Simulation summary

At the r²SCAN level, copper silver sulfide(010) (Cmcm, #63) (thickness t = 10.1 Å) shows an average distance from each atom to its closest neighbor of 2.267 Å, a separation of the film's two opposite outermost atomic planes of 9.389 Å and a minimum distance between any two atoms of 2.114 Å. At the WC level, Cu2InAlO4(010) (C2/m, #12) (thickness t = 4.6 Å) shows an ionization potential of 4.92 eV.